mBEEF gives neutral Mg_{Pt} (next to 8 Mg and 6 Pt) in Mg5IrPt4 [P4/mmm, #123] (40-atom simulation cell, with respect to the elemental phases) (remark: doubtful: it includes the strain energy of another functional's geometry) an energy of formation of 1.49 eV.
DFT (r2SCAN) gives a neutral Ti vacancy in HfTi4C5 [I4/m] (40-atom cell, from the pure elements) an energy of formation of 9.17 eV.
r2SCAN+rVV10 predicts that neutral V_{Si} (9-fold site) in Zr3Ru2Si4 [C2/m, #12] (27-atom simulation cell, with respect to the elemental phases) has an energy of formation of 3.43 eV.
DFT (PBEsol) gives neutral In_{Al} (site 1 of 2) in InGa5Al2Sb8 [P1, #1] (32-atom simulation cell, with respect to the elemental phases) an energy of formation of 0.24 eV.
hybrid DFT (HSE06) gives a neutral Cu-on-Pd antisite (site 1 of 7) in Pd14CuBi [Amm2] (32-atom cell, from the pure elements) (remark: doubtful: it includes the strain energy of another functional's geometry) an energy of formation of -0.45 eV.
DFT (r2SCAN) gives neutral V_{Ti} (site 2 of 2) in Ti4Ta3NbC8 [P-1, #2] (32-atom simulation cell, with respect to the elemental phases) an energy of formation of 6.72 eV.
r2SCAN+D3(BJ) gives neutral Li_{Rh} in Li2CuRhO4 [P2/m, #10] (32-atom simulation cell, with respect to the elemental phases) an energy of formation of -0.84 eV.
DFT (r2SCAN) predicts that a neutral Ga vacancy (site 4 of 6) in Ga6Al2N5P3 [Pm] (32-atom cell, from the pure elements) (remark: doubtful) has an energy of formation of 3.19 eV.
DFT (PBEsol) gives neutral V_{Sr} in Sr2MgPoO6 [C2/m, #12] (30-atom simulation cell, with respect to the elemental phases) an energy of formation of 9.41 eV.
DFT (r2SCAN) gives neutral V_{Al} in Ga6Al2As7Sb [Pmm2, #25] (32-atom simulation cell, with respect to the elemental phases) an energy of formation of 4.13 eV.
MACE-MPA-0 (machine-learned potential) gives neutral La_{i} in La2ZnO2 [I4/mmm, #139] (25-atom simulation cell, with respect to the elemental phases) an energy of formation of 2.97 eV.
hybrid DFT (HSE06) gives neutral V_{Ge} (site 3 of 4) in ordered Sn0.3125Ge0.25Si0.4375 [Pm, #6] (32-atom simulation cell, with respect to the elemental phases) (remark: doubtful: it includes the strain energy of another functional's geometry) an energy of formation of 0.82 eV.
DFT (r2SCAN) gives neutral B_{i} in γ-Ni (27-atom simulation cell, with respect to the elemental phases) an energy of formation of 0.66 eV.
DFT (PBEsol) predicts that neutral Co_{Si} (next to 7 Co and 3 Ni) in Co3NiSi2 [Pmn2_1, #31] (24-atom simulation cell, with respect to the elemental phases) has an energy of formation of 2.31 eV.
SevenNet-l3i5 (machine-learned potential) gives a neutral H interstitial in La2H5 [I41/amd] (28-atom cell, H-rich) an energy of formation of -0.36 eV.
DFT (PBEsol) gives neutral V_{In} (4-fold site) in BaAuIn3 [I4mm, #107] (25-atom simulation cell, with respect to the elemental phases) an energy of formation of 1.33 eV.